Calculated properties

crystal & symmetry & system & method & remark & smallest-magnitude principal value of the ¹¹B hyperfine tensor [MHz] & ¹¹B principal hyperfine component A$_2$ (intermediate in magnitude) [MHz] & largest-magnitude principal value of the ¹¹B hyperfine tensor [MHz] & core polarisation term of the ¹¹B isotropic HFCC [MHz] \\
\hline
h-BN & P63/mmc & Be on B's site, at the measured lattice, charge 0, spin 1/2, about C2v symmetry, nucleus: B with 3 N at 1.44 to 1.45 Å, 1.44 Å from the atom with the most spin, mean of 2 alike & DFT-HSE06 & in a test radical the isotropic part was over 25% off the all-electron value & -10.9 & -17.2 & -19.7 & 2.62 \\